Calculated properties

Task: estimate the HSE06 result for Ta4W2Mo3 (P-3m1).
Answer: electronic DOS in a window of about ±0.4 eV centered on the Fermi energy 0.524 states/eV per atom

Task: estimate the LDA result for CaRhGa3 (I4mm).
Answer: electronic DOS in a window of about ±0.4 eV centered on the Fermi energy 0.479 states/eV per atom

Q: What does HSEsol give for HfWCr4 (F-43m)?
A: The electronic DOS in a window of about ±0.4 eV centered on the Fermi energy is 0.585 states/eV per atom.

Task: estimate the HSEsol result for a neutral C vacancy (VC) (next to 3 Hf and 3 Mo) in Hf2Mo2C3 (P-1) (supercell of 35 atoms).
Answer: electronic DOS in a window of about ±0.4 eV centered on the Fermi energy 0.337 states/eV per atom

Task: estimate the LDA result for Ir on the Ru site (IrRu) (6-fold site) in Sc4Ru7Ge6 (Im-3m) (substitution level 1/14).
Answer: electronic DOS in a window of about ±0.4 eV centered on the Fermi energy 0.702 states/eV per atom

Task: estimate the PBEsol result for Nb on the Zr site (NbZr) (4-fold site) in Zr3Ge2 (P4/mbm) (substitution level 1/18).
Answer: electronic DOS in a window of about ±0.4 eV centered on the Fermi energy 0.676 states/eV per atom

Task: estimate the LDA result for a neutral Se vacancy (VSe) (site 1 of 2) in NbWS3Se (P3m1) (supercell of 48 atoms) (remark: doubtful: the cells may differ in a second way, such as a distortion that only some of them made, so their differences needn't come from the stated change).
Answer: electronic DOS in a window of about ±0.4 eV centered on the Fermi energy 0.415 states/eV per atom

Q: What does LDA give for NbV3Mo2Si4 (Amm2)?
A: The electronic DOS in a window of about ±0.4 eV centered on the Fermi energy is 0.806 states/eV per atom.

Task: estimate the HSE06 result for NbVC (P3m1).
Answer: electronic DOS in a window of about ±0.4 eV centered on the Fermi energy 0.331 states/eV per atom

Q: What does LDA give for Hf6CuZn5 (C2/m)?
A: The electronic DOS in a window of about ±0.4 eV centered on the Fermi energy is 0.726 states/eV per atom.

Task: estimate the r2SCAN+rVV10 result for SrRuFeGe2 (I-4m2).
Answer: electronic DOS in a window of about ±0.4 eV centered on the Fermi energy 0.458 states/eV per atom, spin polarisation in the vicinity of the Fermi level -14.87 % and maximum site-projected spin moment 2.662 μ_B

Q: What does PBEsol give for a neutral Pd-on-Ni antisite (PdNi) in PdNi2Si2 (P4/mbm) (supercell of 30 atoms)?
A: The electronic DOS in a window of about ±0.4 eV centered on the Fermi energy is 0.177 states/eV per atom.

Q: What does r2SCAN give for Al on the Nb site (AlNb) (6-fold site) in Nb3B2 (P4/mbm) (substitution level 1/18)?
A: The electronic DOS in a window of about ±0.4 eV centered on the Fermi energy is 0.322 states/eV per atom.

Task: estimate the r2SCAN result for Au on the Ag site (AuAg) in Ba3MgAg2 (P4/mmm) (substitution level 1/8).
Answer: electronic DOS in a window of about ±0.4 eV centered on the Fermi energy 0.860 states/eV per atom

Q: What does r2SCAN+SOC give for P on the N site (PN) (next to 4 Hf, 1 Mo and 1 Ti) in Hf2TiMoN2 (Amm2) (substitution level 1/8)?
A: The electronic DOS in a window of about ±0.4 eV centered on the Fermi energy is 0.539 states/eV per atom.

Task: estimate the rev-vdW-DF2 result for ZrTaSn2Se8 (P2/m).
Answer: electronic DOS in a window of about ±0.4 eV centered on the Fermi energy 0.283 states/eV per atom

Task: estimate the LDA result for a sheet of Mn2Ga2Se5 (remark: not the ground state).
Answer: electronic DOS in a window of about ±0.4 eV centered on the Fermi energy 0.309 states/eV per atom, spin polarisation in the vicinity of the Fermi level -12.51 % and maximum site-projected spin moment 4.095 μ_B

Task: estimate the PBEsol result for the neutral H interstitial (H_i) in Zr3Ni4Ge2Si2 (C2/m) (supercell of 33 atoms) (remark: doubtful: it relaxed to a cell whose proportions differ from the given one's by over 8%).
Answer: electronic DOS in a window of about ±0.4 eV centered on the Fermi energy 0.414 states/eV per atom

Q: What does r2SCAN give for a neutral Sc-on-Ru antisite (ScRu) in Sc3RuPd2 (P4/mmm) (supercell of 24 atoms)?
A: The electronic DOS in a window of about ±0.4 eV centered on the Fermi energy is 0.625 states/eV per atom.

Q: What does r2SCAN+D3(BJ) give for Mg4Ta3TiN8 (R-3m)?
A: The electronic DOS in a window of about ±0.4 eV centered on the Fermi energy is 0.266 states/eV per atom.

Q: What does LDA give for HfCo2Ni2Ga3 (P-4m2)?
A: The electronic DOS in a window of about ±0.4 eV centered on the Fermi energy is 0.686 states/eV per atom.

Task: estimate the PBEsol result for Y2Ir4NiGa3 (C222).
Answer: electronic DOS in a window of about ±0.4 eV centered on the Fermi energy 0.656 states/eV per atom

Q: What does r2SCAN+SOC give for Sc4AsSb3 (Cmmm)?
A: The electronic DOS in a window of about ±0.4 eV centered on the Fermi energy is 0.166 states/eV per atom.

Task: estimate the PBEsol result for N substituting for C in V4AgGaC2 (P-6m2) (1 in 8).
Answer: electronic DOS in a window of about ±0.4 eV centered on the Fermi energy 0.589 states/eV per atom